Within TPSS, substitutional Pd on the In site (Pd<sub>In</sub>) in damiaoite (PtIn<sub>2</sub>) (1-in-16 replacement) (remark: doubtful: it includes the strain energy of another functional's geometry) is found to have a substitution energy of 0.54 eV.

The (010) surface plane of Au<sub>3</sub>In<sub>5</sub>Sb (Imm2, no. 44) (7.0 Å thin film) was studied in r²SCAN, where its surface energy equals 0.61 J/m2.

Within r²SCAN, substitutional Nb on the Zr site (Nb<sub>Zr</sub>) in ScZrRh<sub>2</sub> (Fm-3m, no. 225) (1-in-8 replacement) is found to have a substitution energy of 1.39 eV.

KCd<sub>2</sub>Zn<sub>2</sub>As<sub>3</sub> (R-3m, no. 166) was studied in r²SCAN (remark: doubtful: the gap is so narrow that the bands may be inverted), where its mean electron mass equals 0.04 m_e.

Within optB86b-vdW, a neutral Al-on-Ga antisite (Al<sub>Ga</sub>) in GaAlS<sub>3</sub> (Pnma, no. 62) (40 atoms per supercell, pure elements as reference) (remark: doubtful: it includes the strain energy of another functional's geometry) is found to have a defect formation energy of -1.08 eV.

A neutral As-site vacancy (V<sub>As</sub>) (site 1 of 2) in Ga<sub>3</sub>NPAs (P3m1, no. 156) (36 atoms/cell) was studied in LDA (remark: doubtful), where its net spin moment of the cell equals 0.963 μB.

As measured, undoped CuAlTe2 (I-42d) has a band gap of 2.06 eV (approximate). Within optB88-vdW, substitutional Cr on the Al site (Cr<sub>Al</sub>) in chalcopyrite CuAlTe<sub>2</sub> (1-in-8 replacement) is found to have a calculated widest gap near the Fermi level of 0.823 eV and a calculated gap between filled and empty levels of 0.000 eV.

LaCu4Al (Cmmm) was studied in r²SCAN, where its lattice constant a equals 5.274 Å, its lattice constant b equals 8.862 Å, its lattice constant c equals 4.164 Å, its density equals 7.168 g/cm³, its mean distance to the nearest neighbour equals 2.626 Å and its mean distance from Al to its 8 nearest neighbours equals 2.563 Å.

ordered W<sub>0.5</sub>Mo<sub>0.5</sub>O<sub>3</sub> (Pm, no. 6) was studied in rev-vdW-DF2, where its energy of formation equals -2.15 eV/atom.

The (11-20) surface plane of SrMg<sub>2</sub>As<sub>2</sub> (P-3m1, no. 164) (8.8 Å thin film) was studied in LDA, where its electron affinity equals 3.35 eV.

Within r²SCAN, the (11-20) surface plane of hcp Au (P6<sub>3</sub>/mmc, no. 194) (7.1 Å thin film) is found to have a mean distance to the nearest neighbour of 2.762 Å, a distance between the film's outermost nuclei of 5.551 Å and a shortest distance between two atoms of 2.758 Å.

Within PBEsol+D3, CdHg4Te5 (I-4) is found to have an elastic constant C33 of 59.18 GPa, an elastic constant C44 of 18.01 GPa and a Poisson's ratio (Hill average) of 0.389.

A neutral Y-site vacancy (V<sub>Y</sub>) in Y<sub>2</sub>Rh<sub>3</sub>Cu (R-3m, no. 166) (24 atoms/cell) was studied in PBEsol (remark: doubtful: the average over energy may be far from the value at the Fermi level itself, and can even change the other way), where its density of states within about 0.4 eV of the Fermi level equals 0.779 states/eV per atom.

The (100) surface plane of Np<sub>2</sub>Pd<sub>2</sub>In (P4/mbm, no. 127) (3.8 Å thin film) was studied in HSE06 (remark: not the ground state; doubtful: it includes the strain energy of another functional's geometry), where its surface energy equals 1.14 J/m2.

Within r²SCAN, the (010) surface plane of CdHgZnSe<sub>3</sub> (Cm, no. 8) (10.5 Å thin film) is found to have an ionization energy of 5.78 eV.

Er substituting for In in InVO4-V (1 in 4) was studied in PBEsol, where its lattice constant a equals 4.792 Å, its lattice constant b equals 5.567 Å, its lattice constant c equals 4.977 Å, its mean distance from the doped site to its 6 nearest neighbours equals 2.258 Å and its change in volume per atom equals 0.625 %.

Within r²SCAN, a neutral Ge vacancy in HfGe (Fm-3m) (32-atom cell) is found to have a mean outward shift of the defect site's first shell of neighbours of 0.042 Å and a largest shift of a host atom of 0.042 Å.

The (100) surface plane of ordered In<sub>0.8</sub>Ga<sub>0.2</sub>As (I-4, no. 82) (19.0 Å thin film) was studied in HSE06, where its electron affinity equals 3.66 eV.

EuH<sub>2</sub> (Pnma, no. 62) was studied in MACE-MPA-0+D3(BJ) (machine-learned potential), where its energy of formation equals -0.74 eV/atom.

Within r²SCAN, Hf<sub>6</sub>VZn<sub>5</sub> (Cmmm, no. 65) (remark: doubtful) is found to have an energy of formation of -0.20 eV/atom.

Within PBEsol, substitutional Ag on the Cu site (Ag<sub>Cu</sub>) in La<sub>2</sub>CoCuC (P4/mmm, no. 123) (1-in-6 replacement) is found to have a density of states within about 0.4 eV of the Fermi level of 0.621 states/eV per atom.

A neutral Cr-on-Hf antisite (Cr<sub>Hf</sub>) in ordered Hf<sub>0.5</sub>Ti<sub>0.5</sub>Cr<sub>2</sub> (F-43m, no. 216) (24 atoms/cell) was studied in HSE06, where its density of states within about 0.4 eV of the Fermi level equals 0.419 states/eV per atom.

Within PET-OMAD-S (machine-learned potential), ordered InP<sub>0.5</sub>Sb<sub>0.5</sub> (I-42d, no. 122) is found to have a volume of 29.5 Å³/atom.

Within PBEsol, Pd2InGa2 (Cm) is found to have a volume of 17.2 Å³/atom.